r2SCAN+rVV10 gives cubic GeTe in No. 225 a net moment of 0.00 μB per atom.